DFT results

Within HSE06, the (010) surface of Ag2Te4O11 in P-1 (ending in 2 O over O, from the bulk band edges) is found to have an electron affinity of 4.18 eV.
Within r2SCAN, a (111)-oriented Ca2GaNbO6 surface in No. 12 (top layer 2 O, then O, from the bulk band edges) is found to have an electron affinity of 2.90 eV.
The (110) surface of Zn2TeSe in I-42d (ending in Zn over TeSe, from the bulk band edges) was studied in HSE06, where its electron affinity equals 3.61 eV.
a (100)-oriented Ba(SCN)2 surface in No. 15 (top layer S, then C, from the bulk band edges) was studied in HSE06, where its electron affinity equals 2.19 eV.
Within r2SCAN, a (112)-oriented TbPS4 surface in No. 142 (top layer S, then a half layer of S and S, from the bulk band edges) (remark: 4f levels left out) is found to have an electron affinity of 4.19 eV.
Within r2SCAN, a (001)-oriented Bi6ZnO8(SO4)2 surface in No. 5 (top layer a half layer of O, then O, from the bulk band edges) is found to have an electron affinity of 3.70 eV.
a (011)-oriented Sn(SeO3)2 surface in No. 14 (top layer O, then Se and O, from the bulk band edges) was studied in HSE06, where its electron affinity equals 3.88 eV.
Within HSE06, a (110)-oriented CaAlTaO5 surface in No. 15 (top layer O, then Ca, from the bulk band edges) is found to have an electron affinity of 2.16 eV.
Within HSE06, a (0001)-oriented Bi2Sn3Te6 surface in No. 166 (top layer Te, then Bi, from the bulk band edges) is found to have an electron affinity of 4.18 eV.
Within HSE06, a (110)-oriented Ag2Ga2TeSe3 surface in No. 5 (top layer Ag, then Se, from the bulk band edges) is found to have an electron affinity of 4.44 eV.
Within HSE06, a (001)-oriented Tl3SbS4 surface in No. 2 (top layer Tl, then S, from the bulk band edges) is found to have an electron affinity of 3.29 eV.
The (001) surface of AgNiF3 in Cmcm (ending in F over Ni, from the bulk band edges) was studied in r2SCAN+U, where its electron affinity equals 4.53 eV.